Simulation summary

HSE06 predicts that rhombohedral MgRh$_{5}$ (space group R32) (external pressure of 3 GPa) has a lowest optical-branch frequency at the BZ center (negative for an imaginary mode) of 49.32 cm-1.

PBEsol gives monoclinic AgBSe$_{2}$ (space group Cc) a lowest optical-branch frequency at the BZ center (negative for an imaginary mode) of 29.66 cm-1, a one-third of the trace of the high-frequency dielectric tensor of 8.177 and a directionally averaged long-wavelength refractive index of 2.860.

PBEsol gives cubic NaLiSe (space group F$\bar{4}$3m) a lowest optical-branch frequency at the BZ center (negative for an imaginary mode) of 195.5 cm-1, a one-third of the trace of the high-frequency dielectric tensor of 4.132, a directionally averaged long-wavelength refractive index of 2.033 and a double refraction (n$_{e}$ − n$_{o}$) of 0.000.

PET-OMAD-S (machine-learned potential) predicts that orthorhombic CsK$_{3}$Cl$_{4}$ (space group Cmmm) (biaxial ε$_{∥}$ = +1.5%, (010) plane) has a lowest optical-branch frequency at the BZ center (negative for an imaginary mode) of 46.65 cm-1.

PBEsol gives orthorhombic W$_{2}$V$_{3}$ (space group Fmmm) (in the Ta$_{2}$V$_{3}$ lattice) a lowest optical-branch frequency at the BZ center (negative for an imaginary mode) of 84.13 cm-1.

r2SCAN predicts that orthorhombic RbKAlF$_{5}$ (space group Pmmm) (+3% shear, axes [010] and [100]) has a lowest optical-branch frequency at the BZ center (negative for an imaginary mode) of 73.79 cm-1, a one-third of the trace of the high-frequency dielectric tensor of 1.838 and a directionally averaged long-wavelength refractive index of 1.356.

r2SCAN gives monoclinic SrAgO$_{2}$ (space group C2/m) (uniaxially strained by +2.4% along [001]) a lowest optical-branch frequency at the BZ center (negative for an imaginary mode) of 65.70 cm-1.

r2SCAN gives monoclinic GaAlSSe$_{2}$ (space group Cc) a lowest optical-branch frequency at the BZ center (negative for an imaginary mode) of 67.57 cm-1.

PET-OMat-S (machine-learned potential) predicts that monoclinic TiP$_{4}$ (space group C2/m) has a lowest optical-branch frequency at the BZ center (negative for an imaginary mode) of 115.5 cm-1.

HSE06 predicts that tetragonal TaAg$_{2}$In (space group P4mm) has a lowest optical-branch frequency at the BZ center (negative for an imaginary mode) of 71.82 cm-1.

HSE06 predicts that orthorhombic Ta$_{5}$Al (space group Cmmm) has a lowest optical-branch frequency at the BZ center (negative for an imaginary mode) of 68.74 cm-1.

r2SCAN+D3(BJ) gives tetragonal SrCa$_{3}$S$_{4}$ (space group P4/mmm) (uniaxially strained by +1.5% along [110]) a lowest optical-branch frequency at the BZ center (negative for an imaginary mode) of 74.49 cm-1, a one-third of the trace of the high-frequency dielectric tensor of 4.516 and a directionally averaged long-wavelength refractive index of 2.125.

r2SCAN gives orthorhombic Na$_{2}$AgBi (space group Cmcm) a lowest optical-branch frequency at the BZ center (negative for an imaginary mode) of 42.14 cm-1, a Tr(κ$_{L}$)/3 at room temperature of 1.066 W/(m K) and a κ$_{l}$,avg (300 K, no isotope scattering) of 1.067 W/(m K).

PBEsol gives rhombohedral Rb$_{2}$AuBr (space group R3m) a lowest optical-branch frequency at the BZ center (negative for an imaginary mode) of 46.04 cm-1, a one-third of the trace of the high-frequency dielectric tensor of 3.233, a directionally averaged long-wavelength refractive index of 1.798 and a double refraction (n$_{e}$ − n$_{o}$) of -0.007.

PBEsol predicts that trigonal SnGe$_{2}$ (space group P$\bar{3}$m1) has a lowest optical-branch frequency at the BZ center (negative for an imaginary mode) of 39.18 cm-1.

SevenNet-0 (machine-learned potential) predicts that monoclinic Ta$_{4}$CN (space group C2/m) has a lowest optical-branch frequency at the BZ center (negative for an imaginary mode) of 101.8 cm-1.